Calculated properties

Task: estimate the dielectric-dependent PBE0 result for Si covered by Sc0.6Si0.4O1.03N0.44 (remark: a learned potential made the glass; this method failed its lab check).
Answer: calculated E_g,ins 5.289 eV

Task: estimate the dielectric-dependent PBE0 result for Si covered by Be0.5Lu0.5O0.76N0.33 (remark: a learned potential made the glass; this method failed its lab check).
Answer: calculated E_g,ins 4.490 eV

Q: What does dielectric-dependent PBE0 give for 4H-SiC covered by Mg0.6Ta0.4O1.6 (remark: a learned potential made the glass)?
A: The calculated E_g,ins is 6.568 eV.

Q: What does dielectric-dependent PBE0 give for Ge covered by Lu2O3 (remark: a learned potential made the glass; this method failed its lab check)?
A: The calculated E_g,ins is 5.494 eV.

Q: What does dielectric-dependent PBE0 give for 4H-SiC covered by Ta0.8Nd0.2O2.3 (remark: a learned potential made the glass; 4f levels left out)?
A: The calculated E_g,ins is 5.635 eV.

Task: estimate the dielectric-dependent PBE0 result for 4H-SiC covered by PO2.14N0.24 (remark: a learned potential made the glass).
Answer: calculated E_g,ins 8.677 eV

Task: estimate the dielectric-dependent PBE0 result for Si covered by Zn0.6Hf0.4O1.4 (remark: a learned potential made the glass; this method failed its lab check).
Answer: calculated E_g,ins 4.616 eV

Task: estimate the dielectric-dependent PBE0 result for GaN covered by Hf0.6Si0.4O2 (remark: a learned potential made the glass).
Answer: calculated E_g,ins 7.376 eV

Q: What does dielectric-dependent PBE0 give for 1L-WS2 covered by Al0.9Hf0.1O1.55 (remark: a learned potential made the glass; this method failed its lab check)?
A: The calculated E_g,ins is 7.106 eV.

Q: What does dielectric-dependent PBE0 give for 1L-WSe2 covered by B0.6Sc0.4O1.5 (remark: a learned potential made the glass; this method failed its lab check)?
A: The calculated E_g,ins is 7.759 eV.

Q: What does dielectric-dependent PBE0 give for GaSb covered by Hf2P2O9 (remark: a learned potential made the glass; this method failed its lab check)?
A: The calculated E_g,ins is 8.320 eV.

Task: estimate the dielectric-dependent PBE0 result for amorphous BaO on InGaAs2 (remark: a learned potential made the glass; this method failed its lab check).
Answer: calculated E_g,ins 3.697 eV